First-principles data

Calculations on the (101) Ta4NiP surface in P4/mcc, tetragonal (3.8 Å thick layer) with PBEsol yield a density of states within about 0.2 eV of the Fermi level of 0.941 states/eV per atom.
With HSE12, we obtain for the (001) Ti2Rh3 surface in I4/mmm, tetragonal (22.4 Å thick layer) a density of states within about 0.2 eV of the Fermi level of 0.387 states/eV per atom.
Calculations on the (010) TiNb2Mo3 surface in Cmm2, orthorhombic (6.8 Å thick layer) with LDA yield a density of states within about 0.2 eV of the Fermi level of 1.349 states/eV per atom.
With HSE06, we obtain for the (0001) IrPt3Ni3 surface in R-3, rhombohedral (8.6 Å thick layer) a density of states within about 0.2 eV of the Fermi level of 0.308 states/eV per atom, a spin polarisation near the Fermi level of -29.21 % and a largest spin moment on one atom of 1.339 μB.
Calculations on the (100) surface of Ag2GaAl6 in C2/m (16.9 Å film) with HSE06 yield a density of states within about 0.2 eV of the Fermi level of 0.380 states/eV per atom.
With HSEsol, we obtain for the (001) Sc2BiO surface in P4/nmm, tetragonal (8.3 Å thick layer) a density of states within about 0.2 eV of the Fermi level of 0.511 states/eV per atom.
Calculations on Fe2CoPtNi2 in P4mm, tetragonal with HISS yield a density of states within about 0.2 eV of the Fermi level of 0.363 states/eV per atom, a spin polarisation near the Fermi level of -44.09 % and a largest spin moment on one atom of 3.371 μB.
With MVS, we obtain for the (110) surface of MgAgBi in F-43m (16.4 Å film) a density of states within about 0.2 eV of the Fermi level of 0.127 states/eV per atom.